Crystal; Case; Theory; Shortest adsorbate-to-substrate C–Mo bond distance [Å]; Shortest adsorbate-to-substrate O–Mo bond distance [Å]; Intra-adsorbate C–H bond length [Å]; Intra-adsorbate C–O bond length [Å]; Intra-adsorbate O–H bond length [Å]
CH2OH adsorbed on Mo(321) with an Cl precoverage of 7.2 nm⁻²; slab area 1.11 × 10⁻¹⁴ cm² per cell; rev-vdW-DF2; 2.31; 2.25; 1.10; 1.46; 0.98